| Crystal | Symmetry | System | Functional | Result |
|---|---|---|---|---|
| AlSiP | P3m1 | -1.5% uniaxial strain along [0001] | HLE17 | theoretical direct gap Eg,dir 2.556 eV |
| TaZnGaMg | I4̄m2 | on the lattice of TaZnGaAl | r²SCAN | min. optical phonon freq. at Γ (imag. as negative) 98.52 cm^-1 |